crystal & symmetry & case & functional & electronic DOS in a window of about ±0.4 eV centered on the Fermi energy [states/eV per atom] \\
\hline
La$_3$PtSi$_3$ & P$\bar{1}$ & neutral native Pt interstitial, 28 atoms/cell & SG4 & 0.679 \\
Y$_2$PtNi$_3$Si$_4$ & P$\bar{4}$m2 & Pb dopant on a Si site (site 1 of 3), 1 out of 16 & DFT-PBEsol & 0.480 \\
Y$_6$Si$_2$SbTe$_3$ & P$\bar{1}$ & neutral Sb on the Te site (site 1 of 2), 36 atoms/cell & MVS & 0.168 \\
Pt2Cu5Ge & Pbam & neutral Cu-on-Pt antisite, 32-atom cell & HISS & 0.239 \\